formula, space group, theory, result
VWO₄, P2₁, r²SCAN, mean distance from W to its 6 nearest neighbours 1.979 Å
W₃NbS₄Se₄, Cm, PBE+D3(BJ), mean distance from W to its 6 nearest neighbours 2.483 Å; mean distance from Nb to its 6 nearest neighbours 2.488 Å
W₃NbO₈, C222, LDA, mean distance from W to its 6 nearest neighbours 2.009 Å
W₂NbHfO₈, Pmmm, GGA-PBEsol, mean distance from W to its 6 nearest neighbours 2.015 Å
WNb₂HfO₈, Pmmm, GGA-PBEsol, mean distance from W to its 6 nearest neighbours 2.011 Å
WMoTa₄C₂N₄, Cm, GGA-PBEsol, mean distance from W to its 6 nearest neighbours 2.201 Å; mean distance from Mo to its 6 nearest neighbours 2.204 Å
ZrWMo2Se2Te6, Pm, rev-vdW-DF2, mean distance from W to its 6 nearest neighbours 2.707 Å; mean distance from Zr to its 6 nearest neighbours 2.829 Å
WSnHfGeO₈, Imm2, GGA-PBEsol, mean distance from W to its 6 nearest neighbours 1.973 Å